First-principles data

* tetragonal CuCaTeF in P4/nmm, tetragonal, (001) biaxial strain, ε = -1.5%: PBEsol+SOC lowest zone-center optical phonon frequency (negative if imaginary) 51.54 1/cm
* trigonal Zn₃Cd₃S₅Se in P3m1, trigonal: DFT (PBEsol) atomic volume 22.4 Å³/atom
* tetragonal PdNiPt₈ in P4/m, tetragonal, (001) biaxial strain, ε = -1.6%: PBEsol+DMFT theoretical energy gap 0.00 eV
* PdCuAl2 in Fm-3m: PET-OMAD-S (machine-learned potential) VRH shear modulus G 30.12 GPa, Hill-averaged Young's modulus 84.20 GPa, single-crystal elastic constant C11 144.6 GPa, single-crystal elastic constant C12 133.2 GPa, single-crystal elastic constant C44 75.42 GPa, Poisson's ratio (Hill) 0.398
* wurtzite GaP in P6₃mc, hexagonal, [112̄0] axis strained uniaxially by +0.8%: r2SCAN meta-GGA strain averaged over the two transverse directions -0.170 %
* trigonal Ag₃Te₂ in P3̄m1, trigonal: r2SCAN meta-GGA formation energy -0.05 eV atom⁻¹
* tetragonal PtNaPS₄ in I4/mcm, tetragonal, 1.5 GPa: r2SCAN meta-GGA cell length a 7.097 Å, length of lattice vector c 12.39 Å, ρ 4.015 g/cm^3, average nearest-neighbour interatomic distance 2.233 Å, smallest first-neighbour distance of platinum 2.323 Å, longest Pt bond length in the first coordination shell 2.323 Å
* tetragonal BaB₂C₂ in I4/mcm, tetragonal: PET-OMAD-S (machine-learned potential) formation energy -0.25 eV atom⁻¹
* AgAuAlAsS4 in P1: DFT (PBEsol) atomic volume 20.9 Å³/atom
* orthorhombic HfCaO₃ in Cmcm, orthorhombic: DFT (PBEsol) atomic volume 12.3 Å³/atom
* TiNiCuAl in F-43m: DFT-LDA DOS near E_F (about ±0.2 eV) 0.493 states/eV per atom, average band velocity magnitude at E_F 3.175 10⁵ m/s
* SbNbO4 in Cmc21, +1.6% biaxial strain in the (001) plane, other dimensions held: HSEsol theoretical minimum vertical band gap 3.559 eV [observed: unstrained SbNbO4 (Pna21): band gap = 3.12 eV (powder)]